DFT results

Within r2SCAN+rVV10//rev-vdW-DF2, the reaction of adsorbed AlF with adsorbed H to give adsorbed Al and adsorbed HF on the Al/Rh-terminated (110) surface of RhAl (remark: the same calculation in rev-vdW-DF2 missed its lab check; no saddle was found on the path; the top lies below the separated reactants or products) is found to have an E$_a$ along the proposed path (from separately adsorbed reactants) of 2.74 eV.